Compound; Space group; Case; Functional; Remark; Integrated spin magnetization in the atom's Voronoi volume [electrons]
GaN; -; Co atom occupying a Ga lattice site (CoGa), charge -1, spin 3/2, about C3v symmetry, nucleus: Co with 4 N at 2.02 to 2.03 Å, part of the defect and with the most spin; DD-PBE0 on HSE06 geometries; -; 2.618
GaP; -; interstitial Ga (Ga_{i}), charge 0, spin 1/2, about Cs symmetry, nucleus: Ga with 3 P at 2.30 to 2.43 Å and 1 Ga at 2.67 Å, part of the defect and with the most spin; r²SCAN on HSE06 geometries; "this charge is never the stable one; the state is in doubt"; 0.350
beta-Si3N4; P6_3/m; C-C pair (CSi–CSi), charge -1, spin 1/2, about C1 symmetry, nucleus: C with 3 N at 1.45 to 1.47 Å, part of the defect and with the most spin; r²SCAN on HSE06 geometries; this charge is never the stable one; 0.654
Si; -; Co-C pair (Co_{i}–C_{Si}), charge 0, spin 1/2, about C2v symmetry, nucleus: Co with 9 Si at 2.34 to 2.66 Å, part of the defect and with the most spin; r²SCAN on HSE06 geometries; -; 0.996